Simulation summary

r²SCAN+rVV10 gives the Ge_Si defect (4-fold site) in Sr2MgAu4Si3 (No. 115) (1 out of 12) a ΔE_sub of -0.16 eV. HSE06 predicts that the P_S defect (3-fold site) in LaCr6S8 (No. 148) (1 out of 16) has a ΔE_sub of 1.74 eV.